Formula  Case  Theory  Remark  r(Cl-Zr) at the TS, bond formed [Å]  r(Si-F) at the TS, bond formed [Å]  Silicon-chlorine distance in the transition-state geometry, for the bond that breaks [Å]  Fluorine-zirconium distance in the transition-state geometry, for the bond that breaks [Å]  Lower bound for the TS imaginary mode (magnitude) [cm-1]
fluorinated m-ZrO2(-111) with 18.0 F/nm²  ligand transfer F* + SiCl2(CH3)2 → Cl* + SiFCl(CH3)2, which hands Cl to a top Zr atom (originally bonded to 5 F and 3 O), 1.33 nm² surface cell  r²SCAN+rVV10  the starting site has a lower form; the surface is metastable, as it has a lower form  2.60  1.83  2.57  2.12  127
β-ZrF4(100) plus one ZrF4 formula unit  ligand transfer F* + SiCl2(CH3)2 → Cl* + SiFCl(CH3)2, which hands Cl to the added Zr atom (originally bonded to 6 F), 1.54 nm² surface cell  r²SCAN+rVV10  -  2.49  1.87  2.52  2.10  121